Calculated properties

Calculations on an O vacancy with added H near the interface of amorphous SiO2 on amorphous InGaZnO4 (model 2) (1.3 Å into the amorphous InGaZnO4 from interface 2) with DFT-r2SCAN (remark: one site in one model; shallow levels aren't counted; the passivant doesn't stay bonded at the defect; its depth differs with its charge) yield a stable charge across the gap of amorphous InGaZnO4 of 3 e. With HISS, we obtain for substitutional W on an Ga site with added F near the amorphous Al2O3/amorphous InGaZnO4 interface (2.4 Å deep in a-InGaZnO4, measured from interface 1) (remark: one site in one model; shallow levels aren't counted; includes a wider rearrangement of the stack) a stable charge across the gap of amorphous InGaZnO4 of 2 e. Calculations on near-interfacial V_O in an amorphous HfO2/InGaZnO4 bilayer, both layers amorphous (1.1 Å deep in a-HfO2, measured from interface 1) with DFT-r2SCAN (remark: one site in one model; shallow levels aren't counted; a nearby site is lower; a lower state of another sort isn't counted; a lower structure may be missing) yield a stable charge across the gap of amorphous InGaZnO4 of 2 e.